Calculated properties

a mean-field microkinetic model on optB88-vdW//rev-vdW-DF2 (worse than guessing on published processes) run on thermal Pt ALD recipe on Pt(111) with Pt(CH3)2(cycloocta-1,5-diene) dosed first and H2O2 second, doses: 10 Pa for 2 s then 100 Pa for 10 s, with 5 s purges, cod: 1,5-cyclooctadiene (remark: this model missed its lab check; the precursor already loosens a ligand as it lands; the model has no sink for the precursor's carbon, so any that stays limits growth; saturation is unsure, as dense layers rebuild the surface; self-limited growth) finished: net growth per cycle (GPC) of Pt at 300 °C = 2.8 atoms/nm², net growth per cycle (GPC) of Pt at 400 °C = 2.7 atoms/nm²